Computed values

Formula; Space group; Method; Result
monoclinic BiCo₃O₈; C2/m; r2SCAN+U; "mean Bader basin volume (Bi) 14.8 Å³; mean Bader basin volume (Co) 6.8 Å³; mean Bader basin volume (O) 13.1 Å³"
ScGeMoO6; P42nm; HSE06; calculated band gap 2.40 eV
trigonal PbNiMo₂O₈; P3̄m1; r2SCAN+U; "energy above hull 53 meV/atom; density 5.17 g/cm³; formation energy with spin-orbit coupling -1.728 eV/atom"
hexagonal Mg₃Rh₂AuIn₃; P6̄2m; r2SCAN; resistivity times mean free path along worst axis 18.0 ×10⁻¹⁶ Ω m²
MgInBi; F-43m; r2SCAN+rVV10; "mean Bader basin volume (Mg) 7.6 Å³; mean Bader basin volume (In) 33.4 Å³; mean Bader basin volume (Bi) 45.6 Å³"
Pd6AuSb; P4/mmm; r2SCAN; formation energy -0.25 eV/atom
orthorhombic Y₄AuGaO; Cmcm; r2SCAN; states at the Fermi level 0.12 per eV per atom
SiO2; Pmma; r2SCAN; "electron density of states mass 0.61 m_e; effective density of conduction states at 300 K 1.2e+19 per cm³; distance to the next conduction band 1.97 eV; hole mass 2.0 m_e; hole density of states mass 5.2 m_e; effective density of valence states at 300 K 2.9e+20 per cm³"
monoclinic Mn₃In₂I₈; C2/m; r2SCAN+U+rVV10; largest spin moment within a sphere 4.62 μB
orthorhombic C₅H₆OS₂; Pna2₁; r2SCAN+rVV10; volume 10.7 Å³/atom
monoclinic CaZn(AsO₄)F; C2/c; r2SCAN; formation energy -2.30 eV/atom
Ni4Cu2Al; P21/m; r2SCAN; "plasma frequency 3.07 eV; rms Fermi velocity 2.25 ×10⁵ m/s; resistivity times mean free path 13.6 ×10⁻¹⁶ Ω m²; lowest plasma frequency 2.95 eV; highest plasma frequency 3.25 eV; resistivity times mean free path along best axis 12.1 ×10⁻¹⁶ Ω m²"
trigonal Tl₂GeAs₂S₆; P3̄; r2SCAN+rVV10 shifted to the HSE06 gap; "refractive index at 589 nm (across c) 3.53; refractive index at 589 nm (along c) 3.04"
anti-CdCl2-type Cs₂O; -; r2SCAN+rVV10; distance to the next valence band 0.15 eV
monoclinic Li₃Cr₂TiS₆; C2/m; r2SCAN; largest spin moment within a sphere 2.72 μB
orthorhombic V₂CuGa; Pmmm; r2SCAN; "interband ε2 (0.5 eV) 37; interband ε2 (0.75 eV) 23; interband ε2 (1 eV) 18; interband ε2 (1.25 eV) 18; interband ε2 (1.5 eV) 20; interband ε2 (2 eV) 26"